First-principles data

## CrPd15Sb4 (P4/mmm)
r²SCAN results
mean Bader basin volume (Cr): 11.3 Å³
mean Bader basin volume (Pd): 16.0 Å³
mean Bader basin volume (Sb): 17.1 Å³